Calculated properties

r²SCAN ΔSCF on r²SCAN+rVV10 geometries gives a surface Mg atom (bonded to 4 O, and to 2 F of the adsorbate; 0.2 Å above the adsorbate-free surface's top heavy atom) beside reacted CF2 (split into CO (with O from the slab, on Mg) and 2 × F (on Mg)) on clean MgO(100) surface (θ = 0.71 nm⁻²) (remark: its lab check passed, but had no case like this; other products may be lower) a core-level Mg 2p3/2 binding-energy shift (relative to the substrate's own line) of 0.47 eV, an initial-state part of the Mg 2p3/2 shift (relative to the substrate's own line) of 0.06 eV and a final-state (screening) part of the Mg 2p3/2 shift (relative to the substrate's own line) of 0.41 eV.